single Mo adatom on Mg-substituted Cu(111) (Mg in 1/4 of the top layer) | transition-state theory on r2SCAN+rVV10 (remark: not checked against measurements; the added element's arrangement is assumed; the prefactor is assumed, and may be tenfold off) | site-exchange rate per path with a top-layer atom, 25 °C 3.4e-07 s⁻¹ | site-exchange rate per path with a top-layer atom, 100 °C 0.0022 s⁻¹ | site-exchange rate per path with a top-layer atom, 250 °C 47 s⁻¹ | site-exchange rate per path with a top-layer atom, 400 °C 12000 s⁻¹